TlNiAlF6 (P312), +3.6% biaxial strain in the (0001) plane
functional: WC
calculated band gap: 1.6 eV

C10H10Cl2HgN6O2 (P-1)
functional: DD-RSH-CAM
calculated band gap: 6.1 eV

BaScAgSe3 (P21/m), +1.6% biaxial strain in the (001) plane, other dimensions held
functional: TASK
calculated band gap: 1.5 eV

Sr6Ca6SnSi5 (P-6), +1.5% biaxial strain in the (0001) plane
functional: PBE0
calculated band gap: 1.0 eV

Ca2TaO3 (Immm)
functional: r²SCAN
calculated band gap: 0.0 eV

LaAg7O12 (Im-3)
functional: HSE
calculated band gap: 0.0 eV

C10H10Br2N2 (P-1), at 4 GPa
functional: HSE06+D3(BJ)
calculated band gap: 1.9 eV

TaNbPd4 (Cmmm), +2% biaxial strain in the (001) plane
functional: HSE
calculated band gap: 0.0 eV

TiMo3S6Te2 (P3m1), -0.8% biaxial strain in the (0001) plane
functional: BEEF-vdW
calculated band gap: 0.0 eV

AuAgS4 (P2/c), +3% biaxial strain in the (001) plane
functional: B1WC
calculated band gap: 1.3 eV

MgZn2Cl6 (C2/m)
functional: HSE
calculated band gap: 5.9 eV

Pb5HgSe6 (C2/m), +0.75% biaxial strain in the (001) plane
functional: HSE
calculated band gap: 0.7 eV

LiCd3Ta2Pd18 (I4mm)
functional: GGA-PBEsol
calculated band gap: 0.0 eV

Li2SrSnSe4 (I-42m)
functional: rMS-RPBEl
calculated band gap: 2.1 eV

lanthanum orthoantimonate (LaSbO4) (I41/a)
functional: SOGGA11-X
calculated band gap: 6.8 eV

6H-SiC (P63mc), +2.25% shear strain between [1-100] and [11-20]
functional: B3PW91
calculated band gap: 3.2 eV
experiment: unstrained SiC (6H, P63mc): band gap = 2.9 eV (300 K, indirect)